Crystal  Space group  Theory  Calculated band gap [eV]
ScHfIr2  I4/mmm  DFT-HSE06  0.00
Cu$_2$ZrY  Amm2  HISS  0.00